Computed values

| Compound | Space group | Case | Functional | Remark | Result |
|---|---|---|---|---|---|
| L21 Co₂FeSi | - | Cr_Fe center, 1/8 substitution | PBEsol | - | density of states within about 0.4 eV of the Fermi energy 1.010 states/eV per atom; spin polarization near the Fermi level -58.49 %; total spin magnetic moment of the cell 42.22 μ_B; maximum atom-resolved spin moment 2.763 μ_B |
| Sc₈C₃O | R3̄m | - | HSE06 | - | density of states within about 0.4 eV of the Fermi energy 0.441 states/eV per atom |
| SrPtSn₃ | Fmm2 | - | PBEsol | - | density of states within about 0.4 eV of the Fermi energy 0.350 states/eV per atom; polycrystalline shear modulus in the Voigt-Reuss-Hill approximation 18.24 GPa; Hill-averaged Young's modulus 50.39 GPa; polycrystalline Poisson's ratio ν (Hill average) 0.381; longitudinal sound velocity v_l (polycrystalline) 3.400 km/s; S-wave velocity of the polycrystalline material 1.489 km/s |
| Rh₇Ga | Fm3̄m | - | PBEsol | - | density of states within about 0.4 eV of the Fermi energy 1.035 states/eV per atom |
| ordered MnP₀.₅As₀.₅ | Pmn2₁ | - | r²SCAN | - | density of states within about 0.4 eV of the Fermi energy 0.500 states/eV per atom; spin polarization near the Fermi level -21.48 %; maximum atom-resolved spin moment 2.099 μ_B |
| NbB3 | C2/c | - | LDA | - | density of states within about 0.4 eV of the Fermi energy 0.247 states/eV per atom |
| SnGe₅ | Pmm2 | Sb_Ge center (site 4 of 7), 1/20 substitution | r²SCAN+SOC | - | density of states within about 0.4 eV of the Fermi energy 0.193 states/eV per atom |
| Au₄Ga₃Sn₃ | P3m1 | - | r²SCAN+SOC | - | density of states within about 0.4 eV of the Fermi energy 0.325 states/eV per atom |
| ordered Hf₂Ga₀.₅Al₀.₅N | P6̄m2 | neutral V_Al center, 32-atom host supercell | PBEsol | - | density of states within about 0.4 eV of the Fermi energy 0.404 states/eV per atom |
| YRh₂NiB | P2/m | O_B center, 1/6 substitution | r²SCAN+rVV10 | - | density of states within about 0.4 eV of the Fermi energy 0.368 states/eV per atom |
| Cu₃Sb | R3̄m | - | PBEsol | doubtful | density of states within about 0.4 eV of the Fermi energy 0.263 states/eV per atom |
| hP12-WB2 | P63/mmc | Co substituting for W, 1 in 16 | HSE12s | - | density of states within about 0.4 eV of the Fermi energy 0.221 states/eV per atom |
| Cu2GeTe3 | Cm | Si substituting for Te (next to 2 Cu and 2 Ge), 1 in 15 | PBEsol | - | density of states within about 0.4 eV of the Fermi energy 0.282 states/eV per atom |
| Pd₃Ge₄ | R3̄m | Cd_Pd center (next to 7 Ge and 1 Pd), 1/12 substitution | r²SCAN | - | density of states within about 0.4 eV of the Fermi energy 0.378 states/eV per atom |
| YCo₂P₂ | P3̄m1 | neutral V_P center, 30-atom host supercell | PBEsol | - | density of states within about 0.4 eV of the Fermi energy 0.714 states/eV per atom |
| ScRh₄Ga₃ | R3̄m | neutral V_Sc center, 32-atom host supercell | PBEsol | - | density of states within about 0.4 eV of the Fermi energy 0.227 states/eV per atom |
| Ag₂In₅ | I4/mmm | - | HSE06 | - | density of states within about 0.4 eV of the Fermi energy 0.353 states/eV per atom |
| Sc2Ni3Zn | P63/mmc | Ti substituting for Sc, 1 in 12 | r²SCAN | - | density of states within about 0.4 eV of the Fermi energy 0.654 states/eV per atom |
| YCu₃Al₂ | Cmmm | - | HISS | - | density of states within about 0.4 eV of the Fermi energy 0.308 states/eV per atom |
| LaCu₃P₂ | C2/m | - | HSE06 | - | density of states within about 0.4 eV of the Fermi energy 0.147 states/eV per atom |
| ordered Sr₀.₇₅Ca₀.₂₅Ag | P4/mmm | - | HSE06 | - | density of states within about 0.4 eV of the Fermi energy 0.621 states/eV per atom |
| PtPd₃Al₃Si | R3 | Ni_Pt center, 1/4 substitution | rMS-RPBEl | - | density of states within about 0.4 eV of the Fermi energy 0.246 states/eV per atom |
| 9R-BaRuO3 | R-3m | Pb substituting for Ru (site 2 of 2), 1 in 6 | r²SCAN+SOC | - | density of states within about 0.4 eV of the Fermi energy 0.619 states/eV per atom |
| AgC₂S₂O₆F₆ | P1̄ | - | HSE03 | - | density of states within about 0.4 eV of the Fermi energy 0.108 states/eV per atom |